crystal & symmetry & case & functional & result \\
\hline
cubic NiSnS & P213 & Sn-119 Moessbauer spectrometry & r²SCAN & Sn isomer shift δ (vs. CaSnO3 or SnO2) 2.36 mm/s; electric quadrupole splitting at the tin nucleus -1.58 mm/s; principal component of the electric field gradient at the tin site 19.0 ×10²¹ V/m²; η of the EFG at Sn 0.00 \\
tetragonal ZnIn2Sn & P4/mmm & - & r²SCAN & ⟨q_Bader⟩(Zn) -0.09 e; ⟨q_Bader⟩(In) 0.09 e; ⟨q_Bader⟩(Sn) -0.08 e \\
orthorhombic FeNi2Zn & Pmmm & - & r²SCAN & reflectance (λ = 450 nm) 59 %; reflectance (λ = 550 nm) 56 %; reflectance (λ = 633 nm) 59 %; reflectance (λ = 650 nm) 60 % \\
hexagonal Ti4GaSnC2 & P-6m2 & - & r²SCAN & ΔE_f -0.82 eV per atom \\
monoclinic La3CS2 & C2/c & - & r²SCAN & occupied S 3p band centre relative to E_F -4.31 eV \\
monoclinic Ni5Pd2Pt5 & C2/m & - & r²SCAN & Ni spin moment magnitude (with SOC) 0.96 μ_B; Pd spin moment magnitude (with SOC) 0.29 μ_B; Pt spin moment magnitude (with SOC) 0.38 μ_B; net spin moment with SOC 6.83 μB per formula unit \\
tetragonal BaNiRuAs2 & I-4m2 & - & HSE & magnitude of the largest Ni magnetic moment within atomic spheres 0.52 μ_B; magnitude of the largest Ru magnetic moment within atomic spheres 0.19 μ_B \\
tetragonal ZnIn2 & I4/mcm & - & r²SCAN & bulk modulus B_0 50 GPa \\